Computed values

When tetragonal BaNiSnGe2 (space group I4mm) is calculated with GGA-PBEsol, the average volume per atom is 21.4 Å³ per atom.

We ran GGA-PBEsol on a (10-10)-oriented slab of Mn3Cu4Ge2 (about 12 Å thick (on the ordered crystal's own axes), with Au for the outermost Cu) and found that its average distance from each atom to its closest neighbor is 2.470 Å, its z_max − z_min of the atomic positions is 10.22 Å and its nearest-neighbor distance between a substituted site and the rest of the film is 2.550 Å.

When As substituting for Si (site 1 of 7) in SnSi13 (space group Imm2) (1 in 26) is calculated with r²SCAN+SOC (remark: doubtful: it includes the strain energy of another functional's geometry), the ΔE_sub is 0.49 eV.

When a neutral ruthenium vacancy in tetragonal Ti5Ru4Cu (space group P4/m) (30-atom cell) is calculated with r²SCAN, the average outward displacement of the defect's nearest neighbors is -0.057 Å and the maximum change in position of a host atom is 0.085 Å.

We ran r²SCAN on a neutral oxygen vacancy (next to 1 Al) in rhombohedral Y3AlO6 (space group R-3) (40-atom cell, from the pure elements) and found that its ΔEf is 7.20 eV.

When hexagonal LaRhGa (space group P63/mmc) is calculated with r²SCAN, the cell length a is 4.362 Å, the unit-cell edge length c is 8.105 Å, the mass density is 7.748 g/cm3, the average distance from each atom to its closest neighbor is 2.756 Å and the closest atom–atom distance is 2.518 Å.

When hafnium on the zinc site in zinc telluride (6.25% Hf) is calculated with GGA-PBEsol, the cell spin magnetic moment is 1.926 Bohr magnetons and the maximum local spin moment is 0.845 Bohr magnetons.

When sulfur on the nitrogen site (next to 3 Al and 3 Y) in monoclinic Y3Sc2Al2N7 (space group C2/m) (1 in 21) is calculated with MACE-MPA-0 (machine-learned potential), the ΔE_sub is 0.11 eV.

We ran r²SCAN on tetragonal Sr2CoO2Br2 (space group I4/mmm) and found that its mean density of states in a window of roughly ±0.4 eV centred on EF is 0.098 states/eV per atom, its electron spin polarization in an energy window around EF is -42.49 % and its maximum local spin moment is 2.418 Bohr magnetons.

We ran GGA-PBEsol on silver on the copper site (site 4 of 5) in hexagonal RuCo4Cu9 (space group P-6m2) (3.7% Ag) and found that its cell length a is 2.513 Å, its unit-cell edge length c is 29.32 Å, its avg. dopant–NN distance (12 neighbors) is 2.567 Å and its change in cell volume per atom is 1.280 %.

We ran MS0 on manganese on the chromium site in cubic Sc2CrH6 (space group Fm-3m) (1 in 4) (remark: doubtful) and found that its cell spin magnetic moment is 0.109 Bohr magnetons and its maximum local spin moment is 0.014 Bohr magnetons.

When the (010) surface of Ga5P3As2 (space group Cm) (7.8 Å film) is calculated with r²SCAN, the electron affinity χ is 4.03 eV.

When orthorhombic CaMgCu (space group Pbcm) is calculated with MACE-MPA-0 (machine-learned potential), the formation energy per atom is -0.13 eV atom⁻¹.

When neutral lithium on the arsenic site in tetragonal Li2BaAs2 (space group I4/mmm) (45-atom cell) is calculated with r²SCAN, the average outward displacement of the defect's nearest neighbors is 0.115 Å and the maximum change in position of a host atom is 0.161 Å.

When neutral copper on the silver site in tetragonal W2Ag2CuAl3 (space group P4mm) (32-atom cell) is calculated with r²SCAN, the mean density of states in a window of roughly ±0.4 eV centred on EF is 0.551 states/eV per atom.

When germanium on the gallium site (14-fold site) in tetragonal Ir3PtGa4 (space group P4/mmm) (1 in 16) is calculated with SevenNet-l3i5 (machine-learned potential), the ΔE_sub is 0.84 eV.

We ran optB88-vdW on a neutral H interstitial in ScRhIn5 (space group P4/mmm) (28-atom cell) and found that its mean density of states in a window of roughly ±0.4 eV centred on EF is 0.364 states/eV per atom.

When Sn substituting for Ge in GeCu2O4 (space group C2/c) (1 in 4) is calculated with r²SCAN, the cell spin magnetic moment is 0.000 Bohr magnetons and the maximum local spin moment is 0.689 Bohr magnetons.

When tetragonal La2Ru2SnSi (space group P4mm) is calculated with r²SCAN, the compression modulus is 71 GPa.

We ran HSE03 on tetragonal Pd3Ni (space group I4/mmm) (remark: doubtful: the run may have ended in a false, metastable or unconverged electronic or spin state) and found that its net magnetization is 0.49 μB per atom.

When orthorhombic Sc2BiSbO8(010) (space group Cmmm) (10.4 Å film) is calculated with r²SCAN, the surface energy γ is 0.78 J m⁻².

When trigonal strontium borophosphate (space group P31) is calculated with HSE, the theoretical maximum gap around the Fermi energy is 7.420 eV and the theoretical energy gap between occupied and unoccupied states is 7.420 eV.

We ran GGA-PBEsol on Mn3Cr7FeSi5 (space group R3m) (remark: doubtful) and found that its formation energy per atom is -0.21 eV atom⁻¹.

When tetragonal CaRhSi (space group P4/nmm) is calculated with LDA (remark: doubtful: it includes the strain energy of another functional's geometry), the formation energy per atom is -0.89 eV atom⁻¹.

We ran HSE on niobium on the aluminum site (6-fold site) in theta-alumina (space group C2/m) (1 in 12) and found that its ΔE_sub is 3.52 eV.

When orthorhombic potassium tin tribromide(100) (space group Cmcm) (8.6 Å film) is calculated with HISS, the valence band maximum below the vacuum level is 5.61 eV.

We ran r²SCAN+SOC on tetragonal VMoPd (space group P4/nmm) and found that its mean density of states in a window of roughly ±0.4 eV centred on EF is 0.907 states/eV per atom.

When hexagonal Y2RuFe3(10-10) (space group P63/mmc) (4.4 Å film) is calculated with HSE (remark: doubtful: it includes the strain energy of another functional's geometry), the surface energy γ is 1.00 J m⁻².

When lead on the gold site in tetragonal TiAu2 (space group I4/mmm) (1 in 18) is calculated with GGA-PBEsol, the mean density of states in a window of roughly ±0.4 eV centred on EF is 0.829 states/eV per atom, the electron spin polarization in an energy window around EF is 25.60 %, the cell spin magnetic moment is 4.637 Bohr magnetons and the maximum local spin moment is 0.709 Bohr magnetons.

When a neutral aluminum vacancy in tetragonal AlTiTaO6 (space group P42nm) (36-atom cell, from the pure elements) is calculated with PET-OMat-S+D3(BJ) (machine-learned potential), the ΔEf is 12.13 eV.

We ran HSE on copper on the chromium site in rhombohedral Hf2Mo3Cr (space group R-3m) (1 in 4) and found that its mean density of states in a window of roughly ±0.4 eV centred on EF is 0.545 states/eV per atom.

When Hf2AlN MAX phase is calculated with r²SCAN+SOC, the mean density of states in a window of roughly ±0.4 eV centred on EF is 0.327 states/eV per atom.